hexagonal ZrTiAl(21-30) surface [#194] | r²SCAN+rVV10 | surface energy σ 2.3 J/m^2
rhombohedral Ag3SF(02-21) surface [#146] | DFT (r2SCAN) (remark: perhaps lowered by a distortion) | surface energy σ 0.2 J/m^2
trigonal ScCl3(10-10) surface [#162] | DFT (r2SCAN) | surface energy σ 0.3 J/m^2
Ti2MoIr [Fm-3m], (111) surface | DFT (r2SCAN) | surface energy σ 2.9 J/m^2
rhombohedral ordered GeTe0.75S0.25(11-20) surface [#160] | r²SCAN+rVV10 | surface energy σ 0.3 J/m^2
cubic Er2CuAl(211) surface [#225] | r²SCAN+rVV10 | surface energy σ 1.6 J/m^2
triclinic Na4Ge2Te5(201) surface [#2] | r²SCAN+rVV10 | surface energy σ 0.3 J/m^2
SrCoRuO5 [C2/c], (100) surface | DFT (r2SCAN) | surface energy σ 0.8 J/m^2
Na2InAlTe4 [I-4], (101) surface | r²SCAN+rVV10 | surface energy σ 0.4 J/m^2
triclinic V2SiO5(100) surface [#2] | DFT (r2SCAN) | surface energy σ 1.3 J/m^2
tetragonal Sr2GaTaO6(110) surface [#87] | r²SCAN+rVV10 | surface energy σ 1.6 J/m^2
tetragonal In2AlAs3(001) surface [#119] | r²SCAN+rVV10 | surface energy σ 0.9 J/m^2